Simulation summary

Task: estimate the r²SCAN result for Nd3Co4Sn13 [Pm-3n].
Answer: volume 22.0 Å³/atom

Task: estimate the r²SCAN result for Hf3TiSb2P2 [P3m1].
Answer: electric field gradient (EFG) Vzz at titanium nuclei -1.21 ×10²¹ V/m², EFG asymmetry (Ti) 0.00, absolute value of eQV_zz/h at the titanium nucleus 7.23 MHz and highest NQR transition frequency for Ti 1.55 MHz

Task: estimate the r²SCAN result for YScNi2Sb2 [Pm].
Answer: E_above_hull 14 meV per atom, cohesive energy Ec 4.73 eV/atom, crystal density 6.86 g/cm^3 and formation energy with SOC -0.972 eV/atom

Task: estimate the r²SCAN result for Ho5Tc2O12 [C2/m].
Answer: CBM effective mass 20.00 m_0

Task: estimate the r2SCAN+rVV10 result for C12H24CaCl2N6O7 [C2].
Answer: electric field gradient (EFG) Vzz at calcium nuclei -1.61 ×10²¹ V/m², EFG asymmetry (Ca) 0.18, absolute value of eQV_zz/h at the calcium nucleus 1.59 MHz, highest NQR transition frequency for Ca 0.339 MHz, electric field gradient (EFG) Vzz at chlorine nuclei -2.37 ×10²¹ V/m² and EFG asymmetry (Cl) 0.90

Task: estimate the r2SCAN+rVV10 result for the 121Sb Mössbauer spectrum of SbSCl [Pnma].
Answer: Sb isomer shift relative to InSb -7.16 mm/s, Sb Mössbauer quadrupole coupling constant e²qQ 10.44 mm/s, electric field gradient (EFG) Vzz at antimony nuclei -23.8 ×10²¹ V/m² and EFG asymmetry (Sb) 0.17

Q: What does r2SCAN+rVV10 give for Bi2CuPaS6 [R3]?
A: The mh* (ab plane) is 1.9 m_0 and the hole effective mass along the c axis is 4.2 m_0.

Task: estimate the r²SCAN result for Hf3TaC4 [R-3m].
Answer: imaginary dielectric function ε2 (interband only) at 0.5 eV 31, imaginary dielectric function ε2 (interband only) at 0.75 eV 15, imaginary dielectric function ε2 (interband only) at 1 eV 11, imaginary dielectric function ε2 (interband only) at 1.25 eV 9.0, imaginary dielectric function ε2 (interband only) at 1.5 eV 7.0 and imaginary dielectric function ε2 (interband only) at 2 eV 9.9

Q: What does r2SCAN+rVV10 give for Cu2Se (cuprous selenide) [C2/m]?
A: The reflectance at 450 nm is 35 %, the reflectance at 550 nm is 39 %, the reflectance at 633 nm is 44 % and the reflectance at 650 nm is 44 %.

Task: estimate the r²SCAN result for SrCa2Ag [P4/mmm].
Answer: electric field gradient (EFG) Vzz at strontium nuclei -3.32 ×10²¹ V/m², EFG asymmetry (Sr) 0.00, absolute value of eQV_zz/h at the strontium nucleus 24.5 MHz, highest NQR transition frequency for Sr 4.08 MHz, electric field gradient (EFG) Vzz at calcium nuclei 0.23 ×10²¹ V/m² and EFG asymmetry (Ca) 0.00

Q: What does r2SCAN+rVV10 give for K4Tb3ErSe8 [R-3m]?
A: The valence-band separation Ev1 − Ev2 is 0.00 eV.

Task: estimate the r²SCAN result for LaGaV2O8 [P-3m1].
Answer: C11 176 GPa, C12 102 GPa, C13 74.3 GPa, C33 175 GPa, C44 30.8 GPa and C14 14.2 GPa

Q: What does r²SCAN give for ZrFe2B2 [I4/mmm]?
A: The volume dependence of the magnetic moment, ∂ln m/∂ln V is 1.19 and the K is 221 GPa.

Q: What does HSE give for SrGa2NpBr8 [P2/m]?
A: The calculated min. direct gap is 1.45 eV.

Q: What does r²SCAN give for Ba3Zn3(TeO6)(PO4)2 [P321]?
A: The in-plane electron effective mass m*ab is 0.53 m_0 and the me*[001] is 0.56 m_0.

Q: What does r²SCAN give for MgRh2As [P4/mmm]?
A: The shortest Mg–Rh bond length is 2.66 angstrom and the shortest Rh–As bond length is 2.66 angstrom.